methylated a-SiO2 (SiOCH model) with 2.8 Si-CH3 and 1.4 OH per nm², reaction O-H* + Ru(cymene)(chd) → O-Ru(chd)(cymene·H)* (Ru(cymene)(chd) = (1,3-cyclohexadiene)(p-cymene)ruthenium) at a full inhibitor layer of bis(dimethylamino)dimethylsilane (bound by SiMe2(NMe2)2 + H* → SiC4H12N* + C2H7N; 0.7 per nm²), lateral cell area 1.45 nm², under 10 Pa of gas by transition-state theory on HSE06-D3(BJ)//r2SCAN+rVV10 (remark: not checked against measurements; an unconfirmed saddle; one patch of a glass that a learned potential made; the product can fall back, so it assumes a further step that takes 1 s; the slab may have a lower form; with estimated vibrations) → log10 of the net rate per site in s⁻¹ at 150 °C, ignoring competing reactions -22.0, log10 of the net rate per site in s⁻¹ at 250 °C, ignoring competing reactions -20.9, log10 of the net rate per site in s⁻¹ at 350 °C, ignoring competing reactions -20.2
amorphous Si3N4 with 4.3 NH2 and 4.3 NH per 100 Å² of surface, reaction N-H* + SiMe2(C2H4CF3)(NMe2) → N-SiMe2(C2H4CF3)* + HNMe2 (SiMe2(C2H4CF3)(NMe2) = (dimethylamino)dimethyl(3,3,3-trifluoropropyl)silane), lateral cell area 1.16 nm², under 10 Pa of gas by transition-state theory on optB88-vdW//r2SCAN+rVV10 (remark: r2SCAN+rVV10 missed its lab check on sticking probabilities; its edge-sharing tetrahedra may be unusually reactive; one patch of a glass that a learned potential made; the slab has a lower form) → log10 of the net rate per site in s⁻¹ at 150 °C, ignoring competing reactions -8.5, log10 of the net rate per site in s⁻¹ at 250 °C, ignoring competing reactions -7.6, log10 of the net rate per site in s⁻¹ at 350 °C, ignoring competing reactions -7.0, log10 of the net rate per site in s⁻¹ at 450 °C, ignoring competing reactions -6.5